Computed values

GGA-PBEsol predicts that WNbS4 (space group #187) has a density of states within about 0.2 eV of the Fermi level of 0.420 states/eV per atom.